When interstitial Re in diamond cubic Si [Fd-3m] (charge -1, spin 1, about Td symmetry, nucleus: Re with 10 Si at 2.46 to 2.71 Å, part of the defect and with the most spin) is calculated with DD-PBE0 on HSE06 geometries (remark: transition-metal guests' couplings missed their lab check; sensitive to the k-mesh; the orbital term is left out, and may be large), the isotropic ¹⁸⁷Re hyperfine coupling a is -31.1 MHz and the axial ¹⁸⁷Re hyperfine coupling b (A∥ = a + 2b) is 0.00 MHz.